DFT results

At the r2SCAN+rVV10//rev-vdW-DF2 level, CHCCHCHCHC* dissociation to CCHCHCHC* + CH* over the Ru/Si-terminated CsCl-type RuSi(110) slab (remark: the same calculation in rev-vdW-DF2 missed its lab check; the barrier may be too low, as DFT didn't follow the whole path) shows an activation energy (Ea) relative to the adsorbed reactant state of 1.56 eV. According to PBEsol on r2SCAN+rVV10 geometries, rutile TiO2 with 2 Sc for Ti and 2 interstitial H in 8 formula units (lowest arrangement found, stress-free, space group P1, the ideal rutile cell's axes a ≤ b) (remark: not checked against measurements) has a ⟨Z*aa⟩ of Sc of 4.15 e, a ⟨Z*bb⟩ of Sc of 4.34 e, an average dynamical effective charge of scandium in the c direction of 4.90 e, a ⟨Z*aa⟩ of Ti of 5.35 e, a ⟨Z*bb⟩ of Ti of 5.45 e and an average dynamical effective charge of titanium in the c direction of 6.40 e. According to DFT-HSE06, Li_i in ZB gallium arsenide (ground-state configuration along the migration path) (remark: a rival form or path lies close; the same calculation in r2SCAN missed its lab check) has a trace of the relaxation volume tensor for q = +1, EF at the VBM of 9.1 Å3 and a V_rel (q = +1, EF = CBM) of 27.9 Å3. According to PBEsol on r2SCAN geometries, Pd_Al in titanium trialuminide (I4/mmm) (most stable of the symmetry-inequivalent sites, chemical-potential limits from the pure elements or the onset of spontaneous vacancies, other compounds neglected) (remark: not checked against measurements) has a solution energy of Pd under Ti-rich conditions, relative to bulk Pd of -0.79 eV and a solution energy of Pd under Al-rich conditions, relative to bulk Pd of -0.25 eV. According to PBEsol ΔSCF on r2SCAN+rVV10 geometries, a Si atom (in F3Si; bonded to 3 F, and to N of the surface) of reacted SiF4 (split into F3Si (on Al and N) and F (on Al)) on clean AlN(10-10) (adsorbate coverage of 1.08 per nm²) (remark: not checked against measurements; other products may be lower) has a XPS chemical shift of Si 2p3/2 vs. Si bonded to 4 F in SiF4(g) of -2.79 eV. At the DFT-HSE06 level, Sr-Ge co-doped wurtzite AlN with 8.33% Sr and 8.33% Ge on the cation sites (zero external stress, random alloy modelled by one Al40Sr4Ge4N48 SQS) shows a clamped static relative permittivity perpendicular to the c axis of 8.63 and a static dielectric constant along c at fixed strain of 11.00. According to DFT-HSE06, Al_Ge in germanium-I (q = -1) has an isotropic on-site force constant of Al of 11.0 eV/Å². According to transition-state theory on r2SCAN+rVV10, the reaction MoCl5 → MoCl4* + Cl* at a full inhibitor layer of hexanethiol (bound by HexSH → C6H13* + S* + ½ H2; 2.6 per nm²) on clean Mo(110) (1.54 nm² supercell, gas pressure 10 Pa) (remark: not checked against measurements; an upper limit; the inhibitors move aside, over an unknown barrier; with estimated vibrations) has a log10 of the fraction of impinging molecules that react at 400 °C of 0.0.